Calculated properties

- Ti3TaAl2C2 (space group P3m1): r²SCAN density of states within about 0.2 eV of the Fermi level 0.348 states/eV per atom
- full-Heusler Co2FeAl, +1.5% strain applied along the [111] axis: LDA magnetic moment 1.21 μB per atom; vs observed: unstrained Co2FeAl (L2_1, Fm-3m): saturation moment per atom 1.32 μB (4 K)